formula & space group & method & remark & m$_e$* [m_0] \\
\hline
Ca$_4$O$_3$F$_2$ & C2/m & PBEsol+D3 & - & 0.80 \\
cadmium mercury zinc sulfide Cd$_2$Hg$_2$ZnS$_5$ & Cm & r2SCAN meta-GGA & - & 0.11 \\
sodium lithium tantalum oxide NaLi$_2$TaO$_4$ & C2/m & v2-sregTM & doubtful & 1.06 \\
Ge$_5$SiN$_8$ & R-3m & r2SCAN meta-GGA & - & 0.38 \\
barium cadmium oxide Ba$_3$CdO$_4$ & Cmmm & r2SCAN meta-GGA & - & 0.35 \\
cesium chloride CsCl$_3$ & R-3m & DFT (PBEsol) & - & 1.79 \\
KO$_3$At & R3c & TASK & - & 0.34 \\
AgCuAl2Te4 & I-42m & DFT-LDA & - & 0.10 \\
MgHgZn2S4 & R3m & TASK & - & 0.26 \\
ZnCoSr$_2$O$_2$Se$_2$ & P3m1 & r2SCAN+rVV10 & not the ground state & 2.02 \\
Na$_2$HOCl & P2$_1$/m & DFT (PBEsol) & - & 0.42 \\
H$_2$InF$_5$ & P1 & rVV10 & - & 0.58 \\